Simulation summary

[vdW-DF-cx] yttrium manganese ruthenium silicide YMnRuSi2 [I-4m2]: density of states within about 0.4 eV of the Fermi level = 0.515 states/eV per atom, spin polarisation near the Fermi level = -14.94 %, largest spin moment on one atom = 2.572 μB
[LDA] zirconium titanium vanadium oxide ZrTiV2O8 [P1]: density of states within about 0.4 eV of the Fermi level = 0.430 states/eV per atom, spin polarisation near the Fermi level = 82.66 %, largest spin moment on one atom = 0.981 μB
[HISS] Mo4Cu intermetallic [P-1]: density of states within about 0.4 eV of the Fermi level = 0.597 states/eV per atom
[GGA-PBEsol] TaNb3Au [Cmmm]: density of states within about 0.4 eV of the Fermi level = 0.927 states/eV per atom, shear modulus (Hill average) = 48.39 GPa, Young's modulus (Hill average) = 133.9 GPa, highest zone-centre vibration of the computed cell = 224.8 cm⁻¹, energy of mixing from Ta4Au and Nb4Au in the Fmmm structure = -8.697 meV/atom, Poisson's ratio (Hill average) = 0.384
[HSE06] tantalum germanide TaGe [Cmmm]: density of states within about 0.4 eV of the Fermi level = 0.509 states/eV per atom
[HSE06] TaGa intermetallic [P21/m]: density of states within about 0.4 eV of the Fermi level = 0.195 states/eV per atom, highest zone-centre vibration of the computed cell = 304.7 cm⁻¹
[LDA] Ca3InPd4 intermetallic [Im-3m]: density of states within about 0.4 eV of the Fermi level = 0.394 states/eV per atom, highest zone-centre vibration of the computed cell = 250.2 cm⁻¹, energy of mixing from CaPd and InPd in the Pm-3m structure = -56.00 meV/atom
[GGA-PBEsol] Sr2Ag6Al3Ga intermetallic [P-6m2] (remark: doubtful): density of states within about 0.4 eV of the Fermi level = 0.433 states/eV per atom